Q: What does r2SCAN (on a learned potential's structures, which DFT didn't relax again where its forces were small, with any size correction from that potential's own relaxations) give for PtIn$_{6}$Ge$_{2}$O$_{9}$ [Fm$\bar{3}$m]?
A: The migration barrier for interstitial Cu is 0.26 eV.

Q: What does r2SCAN (on a learned potential's structures, which DFT didn't relax again where its forces were small, with any size correction from that potential's own relaxations) give for Mg4P6N12S [I-43m] (ion: Cu, by: interstitial, directions: 1)?
A: The migration barrier for interstitial Cu is 1.71 eV.